Computed values

the intermediate in the aqueous cleavage of the Hf-O bond of Hf(OH)3-OHf(OH)3 (a cluster model of HfO2) by NH2OH (by its O), 3 further explicit waters, etchant at 1 mol/L, a path on which the metal first binds the new group; at this point: with the bond whole and a new group other than water on the metal by ωB97M-V/SMD//B3LYP-D4 -> WBI(Hf–O_leaving) 0.47, intrinsic atomic orbital (IAO) charge on the Hf center 1.71 e, IAO charge on the leaving O -0.83 e
second intermediate in the aqueous cleavage of the Hf-O bond of Hf(OSiH3)2(OH)-OSiH3 (a cluster model of a silicate of Hf) by H2O2 (keeping its O-O bond), 3 further explicit waters, etchant at 1 mol/L, a path on which the metal first binds the new group; at this point: with the bond whole and a new group other than water on the metal by ωB97M-V/SMD//B3LYP-D4 -> WBI(Hf–O_leaving) 0.30, intrinsic atomic orbital (IAO) charge on the Hf center 1.65 e, IAO charge on the leaving O -0.84 e
the third transition state in the aqueous cleavage of the Hf-O bond of Hf(OH)3-OHf(OH)3 (a cluster model of HfO2) by HF2⁻ with NH4⁺, 3 further explicit waters, etchant at 1 mol/L, its parts already together, a path on which the metal first binds the new group; at this point: Hf-O breaks by ωB97M-V/SMD//B3LYP-D4 -> WBI(Hf–O_leaving) 0.11, intrinsic atomic orbital (IAO) charge on the Hf center 1.78 e, IAO charge on the leaving O -0.85 e
fourth transition state in the aqueous cleavage of the Hf-O bond of Hf(OH)3-OZr(OH)3 (a cluster model of doped or mixed HfO2) by H2O2 (keeping its O-O bond), 3 further explicit waters, etchant at 1 mol/L, a path on which the metal first binds the new group; at this point: Hf-O breaks and H transfer by ωB97M-V/SMD//B3LYP-D4 -> WBI(Hf–O_leaving) 0.09, intrinsic atomic orbital (IAO) charge on the Hf center 1.70 e, IAO charge on the leaving O -0.82 e